Simulation summary

Within r2SCAN meta-GGA, Br_{i} migration in c-BN (path: the lowest for long-range travel, charge +1) (remark: not checked against measurements) is found to have a lowest principal value of the saddle's elastic dipole less the ground state's orientation average (positive if it expands the crystal) of -19.7 eV, a middle principal value of the saddle's elastic dipole less the ground state's orientation average (positive if it expands the crystal) of 4.6 eV and a highest principal value of the saddle's elastic dipole less the ground state's orientation average (positive if it expands the crystal) of 21.9 eV.